Computed values

When I-42m Cu2ZnSiTe4(001) on P4/nmm LaSF(001) is calculated with r2SCAN+rVV10 with HSE06 band edges, the VBO (Cu₂ZnSiTe₄ relative to LaSF) is 2.19 eV and the CBO (Cu₂ZnSiTe₄ relative to LaSF) is 0.72 eV.
When the ErSi/GaP(001) interface is calculated with r2SCAN, the interfacial energy per unit area (γ_int) is -0.16 J/m2.
We ran r2SCAN on the YB₁₂/AlN(0001) interface and found that its interfacial energy per unit area (γ_int) is 1.96 J/m2.
We ran r2SCAN+rVV10 on a film of Zn(0001) on spinel-structured MgGa₂O₄(001) (remark: this method failed a lab check: a work of adhesion's change between two substrates) and found that its reversible work per unit area to separate the interface into two free surfaces is 0.51 J/m2, its work of adhesion (limited to the metal's work of cohesion) is 0.51 J/m2 and its contact angle (CA) is 97 degrees.
We ran r2SCAN+rVV10 on WSeTe on WSSe and found that its binding energy between the layers is 17.88 meV Å⁻², its interfacial distance is 3.771 Å and its interlayer dipole step is -0.032 eV.
When the Sc₃Si₅/Si(110) interface, with Pd segregated at the interface is calculated with r2SCAN with HSE06 band edges (remark: this method failed its lab check), the n-type SBH is 0.68 eV and the p-type SBH is 0.44 eV.
We ran r2SCAN+rVV10 with dielectric-dependent hybrid r2SCAN band edges on Fd-3m Ge(110) on F-43m AlAs(110) and found that its VBO (Ge relative to AlAs) is 1.37 eV. Measurements on the interface of Ge with AlAs find a valence band offset of 0.95 eV (in size, amorphous Ge deposited on AlAs(110), photoemission).
We ran r2SCAN+rVV10 on W(110) on NaTaO3(010) (orthorhombic perovskite structure) and found that its film–substrate separation is 2.30 Å.
We ran r2SCAN+rVV10 on a film of Os(0001) on matlockite-structured LaOCl(001) and found that its film–substrate separation is 2.49 Å.
When crystalline PtRu on amorphous HfO2 with 4.5 O/nm² between them is calculated with r2SCAN (remark: a learned potential made the glass; this method failed its lab check), the effective work function is 5.558 eV.
We ran r2SCAN with HSE06 band edges on the RhO₂/BAs(110) interface (remark: this method failed its lab check) and found that its n-type SBH is 1.35 eV and its p-type SBH is 0.41 eV.
We ran r2SCAN on an a-Ge₀.₈Ba₀.₂O₁.₈/GaN gate stack (remark: a learned potential made the glass) and found that its density of the insulating layer is 4.186 g/cm³ and its optical permittivity of the dielectric is 2.776.
When the AlInP₂(100) [zincblende (110)]/ZnSe(110) interface is calculated with r2SCAN+rVV10 (remark: not checked against measurements), the VBO (AlInP₂ relative to ZnSe) is 0.42 eV and the CBO (AlInP₂ relative to ZnSe) is 0.45 eV.
We ran r2SCAN+rVV10 on ScRh₃(111) on a SrMg₂Bi₂(0001) substrate and found that its shortest film–substrate distance is 2.61 Å and its dipole potential step across the interface is 1.17 eV.
When a film of Cu(001) on rutile-structured MgF₂(101) is calculated with r2SCAN+rVV10 with HSE06 band edges, the n-type SBH is 3.14 eV.
When BeCo on Ge(001) is calculated with r2SCAN with HSE06 band edges (remark: this method failed its lab check), the n-type SBH is 0.61 eV and the p-type SBH is 0.04 eV.
When the Gd/Si(110) interface is calculated with r2SCAN with HSE06 band edges (remark: 4f levels left out), the n-type SBH is 0.40 eV and the p-type SBH is 0.72 eV. In experiments on Gd on Si, the Schottky barrier for electrons is 0.37 eV (n-type; contact is a silicide of the listed metal).
We ran r2SCAN+rVV10 on a film of Zn(0001) on CrB-structured NbB(111) and found that its reversible work per unit area to separate the interface into two free surfaces is 2.59 J/m2, its work of adhesion (limited to the metal's work of cohesion) is 1.15 J/m2, its contact angle (CA) is 0 degrees and its film–substrate separation is 1.89 Å.
We ran r2SCAN+rVV10 on ZrIr₃(111) on an Ir(111) substrate and found that its work per unit area to separate the interface into two free surfaces is 5.85 J/m2, its shortest film–substrate distance is 2.67 Å and its contact potential difference V_CPD is -0.79 eV.
We ran r2SCAN+rVV10 on a film of Ni(001) on wurtzite-structured AlN(10−10) and found that its film–substrate separation is 1.93 Å.
When Cmcm YGe(001) on F-43m BP(110) is calculated with r2SCAN+rVV10 with HSE06 band edges (remark: this method failed a lab check: a barrier's change between two metals on one substrate), the n-type SBH is 1.30 eV and the p-type SBH is 0.65 eV.
When PtSn(10-11) on a LaBr₃(10-10) substrate is calculated with r2SCAN+rVV10, the shortest film–substrate distance is 2.60 Å and the dipole potential step across the interface is 0.18 eV.
We ran r2SCAN+rVV10 with HSE06 band edges on Ti₅Si₃(10-10) deposited on cubic GeTe(110) (remark: this method failed a lab check: a barrier's change between two metals on one substrate) and found that its n-type SBH is 0.42 eV and its p-type SBH is -0.14 eV.
We ran r2SCAN+rVV10 on Ag(001) on ZrSi2(001) (C49 structure) and found that its reversible work per unit area to separate the interface into two free surfaces is 2.06 J/m2, its work of adhesion (limited to the metal's work of cohesion) is 2.06 J/m2, its contact angle (CA) is 54 degrees and its film–substrate separation is 1.87 Å.
We ran r2SCAN+rVV10 on Nb₂Se₃(10-1) on a Pd(110) substrate and found that its work per unit area to separate the interface into two free surfaces is 1.72 J/m2, its shortest film–substrate distance is 2.34 Å and its contact potential difference V_CPD is -0.01 eV.
When P63/mmc C(0001) on I41/amd ZrSiO4(100) is calculated with r2SCAN+rVV10 (remark: this method failed a lab check: work of separation), the work per unit area to separate the interface into two free surfaces is 0.33 J/m2.
When the largely disordered BeNi/a-Al₂O₃ interface, with 4.5 O/nm² at the interface is calculated with r2SCAN (remark: a learned potential made the glass), the separated-electrode WF is 4.915 eV.
We ran r2SCAN+rVV10 on TiO₂(101) [I4₁/amd] on a SrSb₂O₆(10-11) substrate and found that its work per unit area to separate the interface into two free surfaces is 1.89 J/m2, its shortest film–substrate distance is 1.94 Å and its dipole potential step across the interface is 0.52 eV.
We ran r2SCAN+rVV10 with HSE06 band edges on PdCu₃(110) deposited on NaI(110) (remark: this method failed a lab check: a barrier's change between two metals on one substrate) and found that its n-type SBH is 1.90 eV and its p-type SBH is 2.57 eV.
When C2 Ni5Ge3(100) on R-3m KDyS2(0001) is calculated with r2SCAN+rVV10 (remark: this method failed a lab check: work of separation), the work per unit area to separate the interface into two free surfaces is 0.41 J/m2.
We ran r2SCAN+rVV10 with HSE06 band edges on the InAs(100)/tetragonal BaTiO₃(100) interface and found that its VBO (InAs relative to BaTiO₃) is 2.97 eV and its CBO (InAs relative to BaTiO₃) is -0.02 eV.
When hexagonal YSi₂(10-11) on a NbRu(111) substrate is calculated with r2SCAN+rVV10, the work per unit area to separate the interface into two free surfaces is 3.89 J/m2, the shortest film–substrate distance is 2.34 Å and the contact potential difference V_CPD is -0.32 eV.